{"compound": "the gas-phase dissociation GaMe2(NSi2H6) → GaMe2 + NSi2H6", "method": "r²SCAN-D4//ωB97X-D3(BJ)", "remark": "not checked against measurements", "bond strength (BDE, 0 K) [eV]": 4.05}
{"compound": "amorphous In2O3", "system": "O atom (neighbours In at 2.07 Å (which has 4 O), In at 2.13 Å (5 O), In at 2.16 Å (5 O); 2.73 Å from the defect) at an O vacancy holding two H (charge 0; as two H on metals; the missing O was bonded to 4 In; nearest metals In at 2.0 Å, In at 2.1 Å, In at 2.9 Å, In at 3.2 Å and In at 3.6 Å)", "method": "r2SCAN meta-GGA", "remark": "such values missed their lab check; a learned potential made the glass; the structure isn't a minimum in HSE06", "C_Q (e²qQ/h) of ¹⁷O [MHz]": 5.52, "quadrupole asymmetry parameter η": 0.39}
{"compound": "MgO", "space_group": "Fm-3m", "system": "Cu on Mg's site, charge -1, no free-carrier scattering, 1e20 defects/cm³", "method": "PBEsol (partly with r²SCAN force constants) + T-matrix and Boltzmann transport", "remark": "the same calculation in r2SCAN missed its lab check on dopants that give free carriers", "⟨τph-def⁻¹⟩ at 2 THz (mass difference only) [ns⁻¹]": 0.32, "⟨τph-def⁻¹⟩ at 3 THz (mass difference only) [ns⁻¹]": 2.3, "⟨τph-def⁻¹⟩ at 4 THz (mass difference only) [ns⁻¹]": 14, "⟨τph-def⁻¹⟩ at 6 THz (mass difference only) [ns⁻¹]": 160, "⟨τph-def⁻¹⟩ at 8 THz (mass difference only) [ns⁻¹]": 33, "⟨τph-def⁻¹⟩ at 12 THz (mass difference only) [ns⁻¹]": 18}
{"compound": "NH₂NH* → NHNH* + H* on Ru(10-15)", "method": "RPBE//rev-vdW-DF2", "activation barrier relative to the adsorbed reactant [eV]": 1.02}